DFT results

crystal & symmetry & system & method & remark & substitution energy [eV] \\
\hline
8H-zinc sulfide & - & molybdenum atom occupying a zinc lattice site (Mo$_{Zn}$) (site 2 of 4), 1 in 24 & DFT-PBEsol & - & 3.57 \\
Cr & Im-3m & Lu substituting for Cr, 1 in 32 & PET-OMat-S (machine-learned potential) & - & 2.84 \\
Ru2Al3 & I4/mmm & Ag substituting for Al (next to 6 Al and 8 Ru), 1 in 15 & hybrid DFT (HSE06) & doubtful: it includes the strain energy of another functional's geometry & 3.53 \\
triclinic BiY$_3$O$_3$ & P$\bar{1}$ & phosphorus atom occupying an oxygen lattice site (P$_{O}$) (site 3 of 3), 1 in 12 & DFT-PBEsol & - & 3.95 \\
trigonal Nb$_2$ZrCN$_2$ & P$\bar{3}$m1 & hafnium atom occupying a zirconium lattice site (Hf$_{Zr}$), 1 in 4 & DFT-PBEsol & - & 0.06 \\
Sc5Te3 & P-31m & Lu substituting for Sc (5-fold site), 1 in 30 & DFT (r2SCAN) & - & 0.11 \\
orthorhombic GaAu$_2$Ba$_5$ & Fmmm & copper atom occupying a gold lattice site (Cu$_{Au}$), 1 in 8 & vdW-DF-C09 & doubtful: it includes the strain energy of another functional's geometry & 1.56 \\
In4SSe2Te3 & Cm & Sb substituting for Te (site 1 of 3), 1 in 9 & HSE06+D3(BJ) & - & 1.28 \\
orthorhombic In$_3$La$_5$O & Fmmm & tin atom occupying an indium lattice site (Sn$_{In}$) (9-fold site), 1 in 12 & hybrid DFT (HSE06) & - & -0.78 \\
orthorhombic silver aluminate (AgAlO$_2$) & Pna2$_1$ & lead atom occupying a silver lattice site (Pb$_{Ag}$), 1 in 8 & optB86b-vdW & doubtful: it includes the strain energy of another functional's geometry & -0.68 \\
Sr2AgGa3 & Fmmm & Al substituting for Ga (site 1 of 2), 1 in 18 & DFT-PBEsol & - & 0.44 \\
monoclinic Ni$_4$CoSi$_{10}$ & C2/m & germanium atom occupying a silicon lattice site (Ge$_{Si}$) (site 1 of 5), 1 in 30 & mBEEF & doubtful: it includes the strain energy of another functional's geometry & 0.31 \\
orthorhombic Al$_3$Ni$_5$ & Cmmm & platinum atom occupying a nickel lattice site (Pt$_{Ni}$) (next to 6 Al and 7 Ni), 1 in 20 & DFT (LDA) & doubtful: it includes the strain energy of another functional's geometry & -0.51 \\
monoclinic Ge$_7$S$_2$Te$_5$ & Cm & bismuth atom occupying a tellurium lattice site (Bi$_{Te}$) (site 3 of 5), 1 in 15 & vdW-DF & doubtful: it includes the strain energy of another functional's geometry & 1.15 \\
A15 PtMo$_3$ & Pm$\bar{3}$n & tin atom occupying a platinum lattice site (Sn$_{Pt}$), 1 in 8 & PET-MAD-S 1.6 (machine-learned potential) & - & 0.35 \\
orthorhombic Al$_2$GaInP$_4$ & Pmm2 & ruthenium atom occupying a gallium lattice site (Ru$_{Ga}$), 1 in 4 & PET-OMat-S (machine-learned potential) & - & 2.08 \\
Mg5P8 & C2/m & Sc substituting for Mg (site 3 of 3), 1 in 10 & DFT (r2SCAN) & - & -1.09 \\
trigonal Al$_4$P$_3$As & P3m1 & silicon atom occupying an arsenic lattice site (Si$_{As}$), 1 in 4 & WC & doubtful: it includes the strain energy of another functional's geometry & 2.03 \\
rhombohedral Rh$_3$Mg$_3$Ge & R$\bar{3}$m & zinc atom occupying a magnesium lattice site (Zn$_{Mg}$), 1 in 12 & DFT (r2SCAN) & - & 0.12 \\
Ga3AlP3Sb & Amm2 & Zn substituting for Al, 1 in 4 & r2SCAN+rVV10 & - & 0.71 \\
Cu2ZnGeTe4 & I-4 & Rh substituting for Cu (site 2 of 2), 1 in 8 & SCAN+rVV10 & doubtful: it includes the strain energy of another functional's geometry & 0.55 \\
D022 titanium trialuminide & I4/mmm & copper atom occupying an aluminum lattice site (Cu$_{Al}$) (site 1 of 2), 1 in 27 & hybrid DFT (HSE06) & - & 1.22 \\
tetragonal Sc$_3$Si$_2$ & P4/mbm & arsenic atom occupying a silicon lattice site (As$_{Si}$), 1 in 12 & DFT-PBEsol & - & -0.92 \\
LaPdZnGe2 & I-4m2 & In substituting for Zn, 1 in 5 & vdW-DF-cx & doubtful: it includes the strain energy of another functional's geometry & 0.56 \\
hexagonal Bi$_3$TiBa & P6$_3$/mmc & calcium atom occupying a barium lattice site (Ca$_{Ba}$), 1 in 6 & hybrid DFT (HSE06) & doubtful: it includes the strain energy of another functional's geometry & 1.17 \\
monoclinic Zn$_2$Cd$_3$S$_3$Te$_2$ & Cm & mercury atom occupying a cadmium lattice site (Hg$_{Cd}$) (site 3 of 3), 1 in 9 & DFT (r2SCAN) & - & 1.09 \\
orthorhombic Si$_2$CGe & Pmc2$_1$ & lead atom occupying a silicon lattice site (Pb$_{Si}$) (site 1 of 4), 1 in 16 & optPBE-vdW & doubtful: it includes the strain energy of another functional's geometry & 2.05 \\
stannite SnCdAg$_2$Se$_4$ & - & chlorine atom occupying a selenium lattice site (Cl$_{Se}$), 1 in 20 & AM05 & doubtful: it includes the strain energy of another functional's geometry & -0.04 \\
trigonal MoWTaN$_3$ & P3 & antimony atom occupying a molybdenum lattice site (Sb$_{Mo}$), 1 in 6 & SOGGA & doubtful: it includes the strain energy of another functional's geometry & 3.44 \\
Ca2PtGe2 & C2/m & Sn substituting for Ge (4-fold site), 1 in 12 & DFT (r2SCAN) & - & 0.09 \\
Sr2SnO4 & Cmce & Zr substituting for Sr, 1 in 8 & PET-MAD-S 1.6 (machine-learned potential) & - & 0.75 \\
trigonal Ga$_2$Pd$_2$LaBa & P$\bar{3}$m1 & cobalt atom occupying a palladium lattice site (Co$_{Pd}$), 1 in 8 & hybrid DFT (HSE06) & - & 2.44 \\